Calculated properties

PBEsol+DMFT gives the (10$\bar{1}$0) Fe$_2$Co surface [P$\bar{3}$m1, No. 164] (10.3 Å thin film) a largest long-lived d-shell local moment in the paramagnetic state of 2.696 Bohr magnetons and a largest instantaneous d-shell magnetic moment of 2.858 Bohr magnetons.
PET-OMat-S (machine-learned potential) gives B at the Al position in ordered Sc$_{0.2}$In$_{0.4}$Al$_{0.4}$N [Imm2, No. 44] (1 out of 10) a substitutional energy of 2.64 eV.